First-principles data

MACE-MPA-0 (machine-learned potential) run on K2TaBiO6 (P4/mmm) finished: volume = 14.3 Å³ per atom
EAM (force field) run on orthorhombic FeCo3 (Cmmm, No. 65), [001] axis strained uniaxially by +1.5% finished: energy relative to the unstrained cell = 0.751 meV/atom, uniaxial stress, positive in tension = 1.466 GPa
PBEsol+D3 run on ordered InSe0.5S0.5, 2D sheet finished: mean electron mass = 0.20 electron masses
DFT (PBE) run on epsilon-iron monosilicide (P2_13, No. 198) finished: volume = 11.0 Å³ per atom
Vashishta (force field) run on SiO2 (P6422), -0.8% biaxial strain in the (0001) plane finished: lowest optical phonon at the zone centre (negative if imaginary) = -104.6 cm⁻¹
DFT (PBEsol) run on Hf2ZrTi2S10, 2D sheet, uniaxial ΔL/L_0 = +0.5% along the in-plane direction orthogonal to a shortest lattice vector finished: calculated band gap = 0.53 eV
optB88-vdW run on hexagonal NiSe (P63/mmc) finished: density of states within about 0.2 eV of the Fermi level = 0.665 states/eV per atom, mean Fermi velocity = 3.986 10⁵ m/s
rev-vdW-DF2 run on trigonal WSeTe (P-3m1, No. 164), (0001) in-plane biaxial strain of +2% finished: lowest optical phonon at the zone centre (negative if imaginary) = 22.09 cm⁻¹
DFT (PBEsol) run on CdZnS2 (P-4m2), +2.25% biaxial strain in the (001) plane finished: static permittivity = 9.8
DFT (PBE) run on hexagonal SrHCl (strontium hydride chloride) (P6_3/mmc, No. 194) finished: energy of formation = -1.55 eV per atom
PET-OMAD-S (machine-learned potential) run on hexagonal BaCl2 (barium chloride) (P-62m, No. 189) finished: bulk modulus = 37 GPa [measured: BaCl2 (Pnma): bulk modulus 47.2 GPa]
mBJ run on cubic Y4MgZnS8 (F-43m, No. 216), uniaxially strained by +1.5% along [111], zero transverse strain finished: calculated smallest direct gap = 2.272 eV
DFT-LDA run on rhombohedral ordered Sc0.5Ga0.5N (R-3m, No. 166), [11-20] axis strained uniaxially by -1.5% finished: hole mass (harmonic mean over directions) = 0.658 m_e
DFT (PBEsol) run on rock-salt TiC (Fm-3m) finished: Poisson's ratio (Hill average) = 0.214, longitudinal speed of sound in a polycrystal = 10.15 km/s, transverse speed of sound in a polycrystal = 6.124 km/s, elastic Debye temperature = 938.7 K, mean Fermi velocity = 5.611 10⁵ m/s [measured: Poisson's ratio 0.199 (cubic, polycrystal, 293 K, isotropic average from single-crystal data), longitudinal speed of sound 10.03 km/s (298 K), transverse speed of sound 6.1 km/s (ceramic, 96% dense, pulse-echo ultrasonic), Debye temperature 929 K (300 K)]
HSE06 hybrid DFT run on ScAlO3 (scandium aluminate), 2D sheet (remark: doubtful) finished: ionization potential = 9.04 eV
SevenNet-0 (machine-learned potential) run on orthorhombic TiIr3O8 (Cmmm, No. 65), [001] axis strained uniaxially by +2% finished: energy relative to the unstrained cell = 2.756 meV/atom, uniaxial stress, positive in tension = 4.110 GPa